Computed values

CeTa3O9 in C2/m / r²SCAN+U / gap slope with pressure -28.5 meV/GPa / computed gap slope with log volume 5.71 eV / computed least direct gap slope with log volume 5.48 eV / log moment slope with log volume 0.10 / hydrostatic bulk modulus 201 GPa
Li2NiBr4 in Cmmm / r²SCAN+U / energy of formation -1.28 eV/atom
ScMoO$_2$ in C2/c / r²SCAN+U / electrons per atom (filled shells, Sc 3d) 1.2 / band centre from the valence band top (filled shells, Sc 3d) -4.43 eV / electrons per atom (filled shells, Mo 4d) 4.7 / band centre from the valence band top (filled shells, Mo 4d) -2.17 eV / electrons per atom (filled shells, O 2p) 5.0 / band centre from the valence band top (filled shells, O 2p) -4.06 eV
CsCa(CO$_3$)$_2$ in C2/c / HSE06 / sizes of the largest moments within atomic spheres (O) 0.16 μB
InNbS2 in P-6m2 / r²SCAN / wavelength (dip in reflectance) 680 nm / reflectance (dip in reflectance) 29 %
Sc$_4$GeAs$_2$S in P2/m / r²SCAN / mean Bader charge (Sc) 1.65 e / mean Bader charge (Ge) -1.75 e / mean Bader charge (As) -1.69 e / mean Bader charge (S) -1.47 e
MoNi$_5$Zn$_4$ in P4/mmm / r²SCAN / volume 11.8 Å³/atom
Cd$_2$ZnTe$_3$ in Cc / r²SCAN+rVV10 / electrons per atom (filled shells, Cd 4d) 10 / band centre from the valence band top (filled shells, Cd 4d) -8.37 eV / electrons per atom (filled shells, Zn 3d) 10 / band centre from the valence band top (filled shells, Zn 3d) -6.77 eV / electrons per atom (filled shells, Te 5s) 1.9 / band centre from the valence band top (filled shells, Te 5s) -10.92 eV